Calculated properties

r²SCAN predicts that silver at the cadmium position (site 3 of 5) in ZnCd5S5Te [P3m1] (site fraction 1/20) (remark: doubtful: the moment doesn't fit the electron count, so bands are partly filled on this k-mesh) has a net spin moment of the cell of 0.555 μB and a largest spin moment on one atom of 0.057 μB.
PBEsol+SOC gives the neutral zinc vacancy in ZnP2O4H4 [Pmma] (supercell size: 44 atoms) a net spin moment of the cell of 1.932 μB, a largest spin moment on one atom of 0.256 μB and a largest orbital moment on one atom, in size of 0.002 μB.
PBEsol+SOC predicts that bromine at the sulfur position in TiAg2MgS4 [I-4] (site fraction 1/16) has a net spin moment of the cell of 0.998 μB, a largest spin moment on one atom of 0.645 μB and a largest orbital moment on one atom, in size of 0.028 μB.
r²SCAN predicts that the neutral aluminum vacancy in Al3Np [Pm-3m] (supercell size: 32 atoms) (remark: doubtful: the cells may be in different spin or electronic states, so their differences needn't come from the stated change) has a net spin moment of the cell of 0.416 μB.
optB88-vdW gives lead at the sodium position in sodium hydrogen difluoride (NaHF2) [R-3m] (site fraction 1/8) a net spin moment of the cell of 1 μB and a largest spin moment on one atom of 0.645 μB.
r²SCAN predicts that ruthenium at the zinc position in sphalerite zinc selenide (site fraction 1/16) (remark: doubtful: a missing or small moment may come from starting with too little spin, or none) has a net spin moment of the cell of 2 μB and a largest spin moment on one atom of 1.434 μB.
LDA gives phosphorus at the sulfur position in VCuK2S4 [Fddd] (site fraction 1/16) a net spin moment of the cell of 1 μB and a largest spin moment on one atom of 0.543 μB.
WC gives gallium at the titanium position in TiZrBa2O6 [Fm-3m] (site fraction 1/4) (remark: doubtful) a net spin moment of the cell of 0.003 μB and a largest spin moment on one atom of 0.000 μB.
PBEsol predicts that arsenic at the sulfur position in Zn3Be2SSe4 [I-4m2] (site fraction 1/5) (remark: doubtful: the moment doesn't fit the electron count, so bands are partly filled on this k-mesh) has a net spin moment of the cell of 0.894 μB and a largest spin moment on one atom of 0.217 μB.
LDA predicts that sulfur at the fluorine position in sodium hexafluorotitanate (Na2TiF6) [P-31m] (site fraction 1/18) has a net spin moment of the cell of 1 μB and a largest spin moment on one atom of 0.462 μB.
r²SCAN predicts that lead at the copper position in Cu2BeSiS4 [I-42m] (site fraction 1/10) (remark: doubtful) has a net spin moment of the cell of 0.188 μB and a largest spin moment on one atom of 0.020 μB.
PBEsol gives Y substituting for Hf in HfNb3O6 [R-3] (1 in 4) (remark: doubtful: the moment doesn't fit the electron count, so bands are partly filled on this k-mesh) a net spin moment of the cell of 0.720 μB and a largest spin moment on one atom of 0.042 μB.
HLE16 predicts that a neutral titanium self-interstitial in Ti2CuO5 [C2/c] (supercell size: 32 atoms) has a net spin moment of the cell of 0.001 μB and a largest spin moment on one atom of 0.001 μB.
AM05 gives zinc at the palladium position (site 2 of 5) in GaPd14Mn [P4/mmm] (site fraction 1/28) (remark: doubtful) a net spin moment of the cell of 10.47 μB.
r²SCAN+D4 predicts that antimony at the tellurium position (site 1 of 2) in Zn3CdS2Te2 [P3m1] (site fraction 1/8) (remark: doubtful: the moment doesn't fit the electron count, so bands are partly filled on this k-mesh) has a net spin moment of the cell of 0.556 μB and a largest spin moment on one atom of 0.122 μB.
r²SCAN predicts that the neutral phosphorus vacancy (site 2 of 2) in β-KP2SbSe6 (supercell size: 40 atoms) has a net spin moment of the cell of 1 μB and a largest spin moment on one atom of 0.391 μB.